Calculated properties

SevenNet-l3i5 (machine-learned potential) gives TiRu4NiAl2 [R-3m] (remark: without LO-TO splitting) a highest Γ-point phonon frequency of 304 cm⁻¹.

GGA-PBEsol gives AgAu [#51] an electronic density of states near the Fermi level (within about 0.2 eV) of 0.285 states/eV per atom and a mean Fermi speed of 10.89 10⁵ m/s.

HSE gives AgCuAl₂Se₄ [#38] a crystal density of 4.816 g/cm³ and a mean nearest-neighbour (NN) spacing of 2.439 Å.

LAK predicts that La₂GaAl₄Si [#38] has a calculated VBM–CBM gap of 0.00 eV.